Simulation summary

formula, symmetry, case, method, remark, result
ScAs3S6, P2_1/m, "P dopant on a S site (PS) (site 2 of 6), substituted fraction x = 1/24", rVV10, -, total spin moment per cell 1 μ_B; largest on-site spin moment 0.383 μ_B
MnC4N6, P42/mnm, "B substituting for C, 12.5% B", PBEsol+U, not the ground state, total spin moment per cell 9 μ_B; largest on-site spin moment 4.588 μ_B
In4Ga2P5As, Pm, "neutral Ga vacancy (VGa) (next to 4 P), calculated in a cell of 24 atoms", PBEsol+SOC, "doubtful: the moment doesn't fit the electron count, so bands are partly filled on this k-mesh", total spin moment per cell 1.279 μ_B; largest on-site spin moment 0.209 μ_B; largest absolute orbital contribution to an atom's magnetic moment 0.001 μ_B
ordered In0.375Al0.625P0.125As0.875, Pm, "neutral In vacancy (VIn) (site 2 of 3), calculated in a cell of 32 atoms", DD-r²SCANH, doubtful, total spin moment per cell 0.500 μ_B; largest on-site spin moment 0.125 μ_B
monoclinic YNbO4, -, "Ru dopant on a Nb site (RuNb), substituted fraction x = 1/4", r²SCAN, -, total spin moment per cell 0.998 μ_B; largest on-site spin moment 0.662 μ_B
CoFeNiO4, Imma, "Mn dopant on a Ni site (MnNi), substituted fraction x = 1/4", HISS, -, total spin moment per cell 27 μ_B; largest on-site spin moment 4.029 μ_B
Na2MnGeO4, Pc, "Sb dopant on a Mn site (SbMn), substituted fraction x = 1/4", r²SCAN+rVV10, -, total spin moment per cell 16 μ_B; largest on-site spin moment 4.188 μ_B
ordered ZrBr2.5Cl0.5, Amm2, "Ti dopant on a Zr site (TiZr), substituted fraction x = 1/8", r²SCAN+rVV10, -, total spin moment per cell 2 μ_B; largest on-site spin moment 1.290 μ_B
RhCo8, I4/mmm, "neutral Rh on the Co site (RhCo) (next to 11 Co and 1 Rh), calculated in a cell of 27 atoms", GAM, doubtful, total spin moment per cell 44.49 μ_B
NiNbGe2, P4/nmm, "neutral native Nb interstitial (Nb_{i}), calculated in a cell of 32 atoms", GGA-PBEsol, doubtful, total spin moment per cell 0.000 μ_B
SbPbF7, P-1, "In substituting for Pb, 1 in 4", mBEEF, -, total spin moment per cell 1 μ_B; largest on-site spin moment 0.561 μ_B
Ba4PbSn3O12, Im-3m, "Cr dopant on a Sn site (CrSn), substituted fraction x = 1/6", PBEsol+SOC, -, total spin moment per cell 1.962 μ_B; largest on-site spin moment 1.896 μ_B; largest absolute orbital contribution to an atom's magnetic moment 0.234 μ_B